crystal; space group; case; functional; remark; result
W₃VS₆Se₂; P3m1, trigonal; P = 4 GPa; rVV10; -; "density of states within about 0.4 eV of the Fermi level 0.149 states/eV per atom; spin polarisation near the Fermi level -24.90 %; largest spin moment on one atom 0.678 μB"
CaIn₂SiO₆; Cc, monoclinic; P = 2 GPa; PBEsol; -; mean electron mass 0.34 m_e
CoNiAl₆; R3m, rhombohedral; -; SevenNet-0 (machine-learned potential); without LO-TO splitting; top optical phonon 353 cm-1
MoPtGa; Cmmm, orthorhombic; +1% [100] uniaxial strain; MS-PBEl; -; calculated band gap 0.00 eV